Computed values

Formula & Symmetry & System & Theory & N(E) within ~0.4 eV of EF [states/eV per atom] \\
\hline
TaCu3 & P4/mmm & neutral Cu vacancy (13-fold site), 32-atom cell & r2SCAN+D3(BJ)-ATM+SOC & 0.573 \\